First-principles data

With r2SCAN ΔSCF, we obtain for a Ga atom (neighbours O at 1.80, 1.81 and 1.87 Å; H at 1.67 Å; nearest metal Ga at 2.76 Å; 1.67 Å from the defect) at an O vacancy holding one H (charge +1; as H on metal; the missing O was bonded to 3 Ga; nearest metals Ga at 1.7 Å, Ga at 1.8 Å, Ga at 2.6 Å, Ga at 3.3 Å and Ga at 3.4 Å) in Ga-Zn-O in the amorphous phase (Ga:Zn at. ratio 5:1) (remark: not checked against measurements; a learned potential made the glass; includes a lasting rearrangement of the glass; without the cell's charged background, about 0.2 eV higher per unit of positive charge) a Ga 2p core-level binding energy shift relative to the Ga average in the defect-free film of 0.66 eV.
Calculations on the band of the skeletal bend at C bonded to O, Ru and W (mixed with the skeletal bend at C bonded to O and W; skeletal bend at W bonded to four C and four Ru; the higher in wavenumber of 2 such; one mode per cell) at the reacting site after the step W(CO)5* → W(CO)4* + CO* (earlier: W(CO)6 dissociates at its bond to CO) on bare Ru(0001) (1.0 nm² cell) with r2SCAN+rVV10 (remark: not checked against measurements; the product may have lower forms) yield an integrated IR absorption intensity per cell, polarised along the surface normal of 0.2 km/mol.
Calculations on the band of the O-H stretch of OH bonded to two Al (the lower in wavenumber of 2 such; 3 modes per cell) at the reacting site before the step Ru(dmbd)(CO)3 → Ru(dmbd)(CO)2* + CO (dmbd = 2,3-dimethylbutadiene) on hydroxylated α-Al2O3(0001), with 15.3 bridging OH per nm² (1.4 nm² cell) with rev-vdW-DF2 yield a bond length averaged over the stretching bonds of 0.972 Å.
With HSE06, we obtain for the Cu_In defect in zinc-blende InP (overall spin moment 2 μB when the defect charge is 0, 1 μB when it is -1) (remark: from an extrapolated curve; such barriers missed their lab check, and real ones can be far lower) an Eb,n (classical, CC diagram, q = 0 before capture) of 2.25 eV, a classical hole capture barrier at charge -1 from the configuration coordinate diagram of 0.07 eV and a Marcus barrier for hole capture in charge state -1 of 0.05 eV.
Calculations on the fifth transition state in the aqueous cleavage of the Si-N bond of Si(NH2)F2-N(SiH3)2 (a cluster model of silicon nitride) by HF with HCl (3 further explicit waters, etchant at 1 mol/L, its parts already together, associative path; at this point: Si-N breaks) with B3LYP-D4/C-PCM (remark: a structure keeps a stray imaginary mode) yield a Si–N_LG distance (LG: leaving group) of 2.833 Å and an absolute value of the imaginary frequency of 68 cm⁻¹.
Calculations on Pd on Bi's site in rhombohedral Bi2Te3 (R-3m) with DD-RSH-CAM (remark: a charge may not be stable; this method missed its lab check on levels) yield a 0–0 transition energy for electron capture starting from charge state 0 of 0.46 eV.
Calculations on gaseous PbS (name: lead monosulfide) with binary-encounter-Bethe (BEB) theory on G0W0 levels//ωB97X-D3(BJ) (remark: not checked against measurements; too low, as an outer core shell is left out) yield an incident electron energy at maximum ionization cross section of 49 eV.
Calculations on the reaction NiCl2* + Si* → NiCl* + SiCl* on Ni/Si-terminated NiSi(010) (axes b < a < c) with harmonic transition-state theory on RPBE//rev-vdW-DF2 (remark: the barrier may be too low, as DFT didn't follow the whole path) yield a log₁₀(k1/s⁻¹), forward step, per site with θ = 1 for each adsorbed reactant, T = 200 °C of 9.1, a log₁₀(k1/s⁻¹), forward step, per site with θ = 1 for each adsorbed reactant, T = 300 °C of 9.8, a log₁₀(k1/s⁻¹), forward step, per site with θ = 1 for each adsorbed reactant, T = 400 °C of 10.2 and a log10(k_rev/s⁻¹) at 300 °C, per site at unit coverages of 3.7.